rhombohedral Sn3CuAu2 (R-3c)
functional: SevenNet-l3i5 (machine-learned potential)
V/N: 22 Å³/atom

IrCo2Cu2Al (Imm2)
functional: PET-OMat-S (machine-learned potential)
V/N: 13 Å³/atom

tetragonal Zn2GeSnAs4 (I-42m)
functional: r2SCAN meta-GGA
V/N: 24 Å³/atom

trigonal Pt2In3 (P-3m1)
functional: HSE06 hybrid DFT
V/N: 20 Å³/atom